DFT (PBEsol) gives InZr4N3 (P63/mmc) a magnetic moment per atom of 0.00 μB per atom.

HSE06+D3 gives greenockite (CdS) a magnetic moment per atom of 0.00 μB per atom.

r2SCAN meta-GGA gives Sr16Al24PO48Se3 (F-43m) (remark: the magnetic order is undecided) a magnetic moment per atom of 0.01 μB per atom.

r2SCAN+rVV10 gives CaRh6Sb4 (P-6m2) a magnetic moment per atom of 0.00 μB per atom.

r2SCAN meta-GGA predicts that Nd2Ta2O7Cl2 (C2/m) (remark: 4f moments left out) has a magnetic moment per atom of 0.00 μB per atom.

rev-vdW-DF2 predicts that TaBSe (R-3m) has a magnetic moment per atom of 0.00 μB per atom.

r2SCAN meta-GGA predicts that Ni2Si (P-62m) has a magnetic moment per atom of 0.00 μB per atom.

r2SCAN meta-GGA gives Ba2Rh5Sn4 (Fmmm) a magnetic moment per atom of 0.00 μB per atom.

r2SCAN meta-GGA gives ZnS2O6F2 (P-3) a magnetic moment per atom of 0.00 μB per atom.

r2SCAN meta-GGA predicts that Sc3AsS (Pnma) (remark: the magnetic order is undecided) has a magnetic moment per atom of 0.09 μB per atom.

r2SCAN meta-GGA predicts that Sr2PtCu (P2_1/m) has a magnetic moment per atom of 0.00 μB per atom.

r2SCAN meta-GGA gives Ta2Nb2Pd (I4/mmm) a magnetic moment per atom of 0.00 μB per atom.

HSE06 hybrid DFT gives Ba2Sb2O7 (Imma) a magnetic moment per atom of 0.00 μB per atom.

HSE06 hybrid DFT gives CuAlTeSe (Cc) a magnetic moment per atom of 0.00 μB per atom.

optB86b-vdW gives ZrS3 (P2_1/m) a magnetic moment per atom of 0.00 μB per atom.

r2SCAN+rVV10 predicts that GdNb2O6 (P-1) has a magnetic moment per atom of 0.00 μB per atom.

HSE06+D3 predicts that ZnGaAsS (Pmm2) has a magnetic moment per atom of 0.00 μB per atom.

r2SCAN+U predicts that Li3Cr2(PO4)2F2 (P-1) has a magnetic moment per atom of 0.41 μB per atom.

HSE06 hybrid DFT gives MgCdZn2O4 (I-42m) a magnetic moment per atom of 0.00 μB per atom.

HSE06 hybrid DFT gives ZnInAsTe (R3m) a magnetic moment per atom of 0.00 μB per atom.

r2SCAN+U predicts that LiMnI3 (R-3) has a magnetic moment per atom of 0.00 μB per atom.

r2SCAN meta-GGA predicts that Zr7N8 (Fm-3m) has a magnetic moment per atom of 0.00 μB per atom.

r2SCAN meta-GGA predicts that UO3 (Pm-3m) has a magnetic moment per atom of 0.00 μB per atom.

r2SCAN meta-GGA predicts that TiFeBe2 (Fm-3m) has a magnetic moment per atom of 0.00 μB per atom.

r2SCAN meta-GGA gives AcGaN (R-3m) a magnetic moment per atom of 0.00 μB per atom.

r2SCAN meta-GGA gives Ag2ZrTeO6 (R-3) a magnetic moment per atom of 0.00 μB per atom.

r2SCAN meta-GGA gives Zr6ZnIn5 (Cmmm) a magnetic moment per atom of 0.00 μB per atom.

r2SCAN+U gives Na32Mn7TaO32 (P1) (remark: the magnetic order is undecided) a magnetic moment per atom of 0.31 μB per atom.

HSE06 hybrid DFT predicts that antifluorite K2O (Fm-3m) has a magnetic moment per atom of 0.00 μB per atom.

r2SCAN+rVV10 gives alpha-RhBi2 a magnetic moment per atom of 0.00 μB per atom.

DFT (PBEsol) predicts that Ti5Si2Sb (I4/mcm) has a magnetic moment per atom of 0.00 μB per atom.

r2SCAN meta-GGA predicts that SrPd3P2 (C2/m) has a magnetic moment per atom of 0.00 μB per atom.